Simulation summary

Ag2Au2SiSe4 in C2 | r2SCAN+rVV10 | cell volume per atom: 22.9 A^3/atom
(1 1 1) Ca2O2F2 surface in C2/m, No. 12 | r2SCAN+rVV10 | valence band maximum below the vacuum level: 4.84 eV
InTi2N MAX phase, spin-orbit: if heavy | r2SCAN with the coupling to phonons | r2SCAN electronic specific heat coefficient γ, including any spin-orbit correction: 7.32 mJ/(mol K²)
TaPt2FeO8 in Immm, No. 71 | r2SCAN+U | magnetization M: 0.00 μB/atom
In2CaSrBa2Sb2O12 in P1, No. 1, wavelength: 266, thickness: 1200, diameter: 40, bias: 3, gap: HSE06, bands: semilocal | HSE06, with r2SCAN's spin-orbit correction | calculated bandgap of the photodiode absorber: 3.30 eV
(11-23) Os5Zr4Sc surface in R-3m, No. 166 | DFT-r2SCAN | workfunction: 3.85 eV
CaAl2Si2 in P-3m1, gap: HSE06 | an index that was given by hand (remark: with an index that was given by hand) | mask's best-focus shift between two pitches: 7.0 nm | thickness for OD 3 at 193 nm: 46 nm | dense-line contrast of the mask: 94.0 % | n_film(193 nm): 1.80 | film k at 193 nm: 2.32
(11-23) ZnBe3V2 surface in P6_3/mmc, No. 194 | DFT-PBEsol | surface energy: 2.93 J/m2
zinc-blende InN | r2SCAN+rVV10 | density: 6.91 g/cm^3 | energy above the lowest-energy combination of other phases: 13 meV atom⁻¹ | cohesive energy per atom: 3.86 eV/atom [expt.: density = 6.97 g/cm³ (cubic, X-ray); InN (P63mc): cohesive energy = 3.799 eV per atom]
BaAgP in P63/mmc, temperature: 300 | r2SCAN+rVV10 | lattice thermal conductivity along the c axis at room temperature (BTE, r2SCAN): 4.39 W/m-K
Zn2MgP2 in P-3m1, No. 164 | r2SCAN+rVV10 | magnetization M: 0.00 μB/atom
Ga5La3O12 in Ia-3d, No. 230 | DFT-r2SCAN | absolute ratio of negative- to positive-Grüneisen mode contributions to thermal expansion at room temperature, calculated with r²SCAN: 0.00 % | r2SCAN full-QHA average linear CTE at room temperature: 7.4 10⁻⁶/K
SiO2 in I-42d | DFT-r2SCAN | shear modulus of elasticity: 80 GPa | Young's modulus of elasticity: 213 GPa [expt.: SiO2 (amorphous): Young's modulus = 69 GPa (298 K); SiO2 (amorphous, vitreous): shear modulus = 31 GPa (298 K)]
In3GaSeS3 in Pm | r2SCAN+rVV10 | B0: 34 GPa
LiNa2K6Sb3Se6S6 in Fmm2, No. 42 | r2SCAN+rVV10 | magnetization M: 0.00 μB/atom
Hf3ZrNb2Al2 in Pmmm | DFT-r2SCAN | calculated band gap: 0.00 eV
PtAs2 in Pa-3, No. 205 | DFT-r2SCAN | magnetization M: 0.00 μB/atom
AgAuInGaTe3Se in P1, temperature: 900, bands: hse06, carriers: holes, doping: 19 | perturbation theory (r2SCAN) | electronic dielectric constant supplied to AMSET: 10.4
(4 0 1) W3Ta2Si10 surface in C2/m, No. 12 | DFT-r2SCAN | surface energy: 2.37 J/m2
SmBiV2W2O12 in Pc | r2SCAN+U | density: 7.76 g/cm^3 | energy above the lowest-energy combination of other phases: 0 meV atom⁻¹
(1 1 0) Al3Ru2ReGe2 surface in P4/mmm, No. 123 | DFT-r2SCAN | workfunction: 4.54 eV
SnMgTe2 in P4/mmm, No. 123 | r2SCAN+rVV10 | heat of formation: -0.60 eV/atom
Li4RuH6 in R-3c | DFT-HSE06 | calculated Eg (direct): 3.88 eV | calculated Eg^SOC: 3.78 eV
(0001) TmGeO surface in R-3m, No. 166 | DFT-r2SCAN | surface energy: 1.20 J/m2